Calculated properties

zircon (ZrSiO₄), Ce-on-Si substitution / HSE06 / nearest-neighbour Ce–O distance, charge state -2 2.12 Å / displacement of Ce from the lattice site in charge state -2 0.86 Å / nearest-neighbour Ce–O distance, charge state -3 2.13 Å / displacement of Ce from the lattice site in charge state -3 1.01 Å